According to WC, the (11-20) surface plane of H3LiMg (R-3) (7.4 Å thick film) (remark: doubtful: it includes the strain energy of another functional's geometry) has a surface energy of 0.64 J/m².